DFT results

r2SCAN gives the Σ17 (410)[001] symmetric tilt grain boundary in bcc Nb (remark: may depend on the cell's size) a minimum Nb–Nb separation of 2.53 Å.